We ran PBEsol on a rutile-based superlattice of TiO2 and ZrO2 layered parallel to the (001) plane (3 and 1 cation planes in turn, stress-free, space group Imma, the ideal rutile cell's axes a ≤ b) (remark: the same calculation in r2SCAN+rVV10 missed its lab check; undoped rutile TiO2 comes out much too soft) and found that its frequency of the a-polarised soft phonon is 172 cm-1, its soft TO mode frequency for E ∥ b is 172 cm-1, its soft phonon frequency for polarization along c is 57 cm-1, its soft-mode fraction of the ionic dielectric tensor component ε_ion,aa is 0.66, its fraction of the b-axis ionic permittivity due to the soft mode is 0.66 and its ratio of the soft-mode dielectric strength to the ionic permittivity along c is 0.81.
When rutile TiO2 with 2 Al for Ti and 1 O vacancy in 16 formula units (lowest arrangement found, (001) film at 0% biaxial strain, space group Fmm2, the ideal rutile cell's axes a ≤ b) is calculated with r2SCAN+rVV10 (remark: this method missed its lab check; functionals disagree on whether it's polar; the cell is polar, so this may be a frozen ferroelectric's response; r2SCAN+rVV10 missed a lab check of how strain shifts anatase's soft mode; undoped rutile TiO2 comes out much too soft), the frequency of the a-polarised soft phonon is 80 cm-1, the soft TO mode frequency for E ∥ b is 80 cm-1, the soft phonon frequency for polarization along c is 34 cm-1, the soft-mode fraction of the ionic dielectric tensor component ε_ion,aa is 0.47, the fraction of the b-axis ionic permittivity due to the soft mode is 0.47 and the ratio of the soft-mode dielectric strength to the ionic permittivity along c is 0.83.
When the rutile modification of TiO2 ((100) film strained 50% of the way to the lattice of MoO2, space group C2, the ideal rutile cell's axes) is calculated with PBEsol (remark: the same calculation in r2SCAN+rVV10 missed its lab check; its symmetry isn't settled; r2SCAN+rVV10 missed a lab check of how strain shifts anatase's soft mode; undoped rutile TiO2 comes out much too soft), the frequency of the a-polarised soft phonon is 118 cm-1, the soft TO mode frequency for E ∥ b is 107 cm-1, the soft phonon frequency for polarization along c is 129 cm-1, the soft-mode fraction of the ionic dielectric tensor component ε_ion,aa is 0.15, the fraction of the b-axis ionic permittivity due to the soft mode is 0.25 and the ratio of the soft-mode dielectric strength to the ionic permittivity along c is 0.99.
When rutile TiO2 with 1 Y_Ti and 1 Li_i per 8-f.u. cell (stress-free P1 cell, most stable atomic arrangement found, axes from the ideal rutile unit cell (a ≤ b)) is calculated with PBEsol (remark: the same calculation in r2SCAN+rVV10 missed its lab check; the cell is polar, so this may be a frozen ferroelectric's response; undoped rutile TiO2 comes out much too soft), the frequency of the a-polarised soft phonon is 193 cm-1, the soft TO mode frequency for E ∥ b is 59 cm-1, the soft phonon frequency for polarization along c is 108 cm-1, the soft-mode fraction of the ionic dielectric tensor component ε_ion,aa is 0.20, the fraction of the b-axis ionic permittivity due to the soft mode is 0.16 and the ratio of the soft-mode dielectric strength to the ionic permittivity along c is 0.16.
We ran PBEsol on the 8-formula-unit anatase TiO2 supercell with 2 Si substituted for Ti (one quasirandom arrangement, vanishing stress tensor, sp. gr. C2/m, ideal anatase crystal axes labeled so that a ≤ b) (remark: the same calculation in r2SCAN+rVV10 missed its lab check) and found that its frequency of the a-polarised soft phonon is 159 cm-1, its soft TO mode frequency for E ∥ b is 217 cm-1, its soft phonon frequency for polarization along c is 212 cm-1, its soft-mode fraction of the ionic dielectric tensor component ε_ion,aa is 0.12, its fraction of the b-axis ionic permittivity due to the soft mode is 0.29 and its ratio of the soft-mode dielectric strength to the ionic permittivity along c is 0.16.
When an anatase TiO2 supercell of 8 formula units with 1 Sc and 1 Ta substituting for Ti (most stable ordering identified (P-42m), optimized at zero stress, undistorted anatase axes labeled so that a ≤ b) is calculated with r2SCAN+rVV10 (remark: this method missed its lab check), the frequency of the a-polarised soft phonon is 86 cm-1, the soft TO mode frequency for E ∥ b is 86 cm-1, the soft phonon frequency for polarization along c is 354 cm-1, the soft-mode fraction of the ionic dielectric tensor component ε_ion,aa is 0.39, the fraction of the b-axis ionic permittivity due to the soft mode is 0.39 and the ratio of the soft-mode dielectric strength to the ionic permittivity along c is 0.73.
We ran r2SCAN+rVV10 on SrTiO3 with the perovskite structure ((111) film at +1% biaxial strain, space group Cc, pseudocubic axes a ≤ b ≤ c) (remark: this method missed its lab check; functionals disagree on how polar it is; the cell is polar, so this may be a frozen ferroelectric's response; r2SCAN+rVV10 missed a lab check of how strain shifts anatase's soft mode; omits the quantum motion that keeps real SrTiO3 non-polar) and found that its frequency of the a-polarised soft phonon is 36 cm-1, its soft TO mode frequency for E ∥ b is 34 cm-1, its soft phonon frequency for polarization along c is 34 cm-1, its soft-mode fraction of the ionic dielectric tensor component ε_ion,aa is 0.21, its fraction of the b-axis ionic permittivity due to the soft mode is 0.41 and its ratio of the soft-mode dielectric strength to the ionic permittivity along c is 0.39.
When TiO2:Ge (rutile, 2 Ge_Ti in 8 f.u.) (one fully relaxed SQS cell, Imm2, axes of the ideal rutile cell, a ≤ b) is calculated with LDA (remark: the same calculation in r2SCAN+rVV10 missed its lab check; functionals disagree on whether it's polar; undoped rutile TiO2 comes out much too soft), the frequency of the a-polarised soft phonon is 22 cm-1, the soft TO mode frequency for E ∥ b is 22 cm-1, the soft phonon frequency for polarization along c is 252 cm-1, the soft-mode fraction of the ionic dielectric tensor component ε_ion,aa is 0.15, the fraction of the b-axis ionic permittivity due to the soft mode is 0.15 and the ratio of the soft-mode dielectric strength to the ionic permittivity along c is 0.93.